DFT results

r2SCAN+D3(BJ) gives SnHf2S6 in P-3m1 (under an applied pressure of 1.5 GPa) a lowest q = 0 optical phonon frequency ν_opt (minus sign if imaginary) of 24.64 cm-1. DFT (LDA) predicts that MnTiTe4 in P-3m1 (under an applied pressure of 1.5 GPa) has a total magnetic moment per atom of 0.43 μ_B/atom. DFT-PBEsol predicts that SnLi2I4 in C2/m has a formation energy per atom of -1.06 eV atom⁻¹. PET-OMAD-S (machine-learned potential) gives PtRu2 in P6_3/mmc a volume per atom of 13.9 Å³ per atom. hybrid DFT (HSE06) gives Li2SrSnTe2Se2 in Fmm2 a calculated energy band gap of 1.89 eV. DFT-PBEsol predicts that LiGaSeS in I212121 (+1.5% biaxial strain in the (001) plane) has a lowest q = 0 optical phonon frequency ν_opt (minus sign if imaginary) of 84.25 cm-1, a direction-averaged optical dielectric constant of 5.521 and a n∞ (orientational average) of 2.350. DFT (r2SCAN) predicts that AlGa4Sb2As3 in R3m has a formation energy per atom of -0.34 eV atom⁻¹. DFT (r2SCAN) predicts that BiGa2As in P-4m2 has a volume per atom of 27.2 Å³ per atom. mBEEF gives Na2InYIBr5 in P1 (remark: doubtful: it includes the strain energy of another functional's geometry) a formation energy per atom of -1.72 eV atom⁻¹. PET-OMat-S (machine-learned potential) predicts that CaMnCoP2 in I-4m2 has a lowest q = 0 optical phonon frequency ν_opt (minus sign if imaginary) of 181.8 cm-1. hybrid DFT (HSE06) gives Fe5Hf in F-43m (under an applied pressure of 2.5 GPa) (remark: without LO-TO splitting) a top zone-centre optical mode of 398 cm-1. DFT-PBEsol predicts that NaK2P in F-43m has an incompressibility of 20 GPa. DFT (LDA) predicts that AlLa in Pm-3m has a N(E) within ~0.2 eV of EF of 0.508 states/eV per atom and a mean Fermi speed of 3.859 10⁵ m/s. DFT-PBEsol predicts that Al5AsSb4 in R3m has a volume per atom of 28.0 Å³ per atom. r2SCAN+SOC predicts that TiLaN2 in R-3m has a N(E) within ~0.2 eV of EF of 0.298 states/eV per atom and a mean Fermi speed of 6.333 10⁵ m/s. DFT (r2SCAN) predicts that Zn3CdSe3Te in P3m1 (uniaxially strained by +0.75% along [11-20]) has a mean ε_trans of -0.220 %.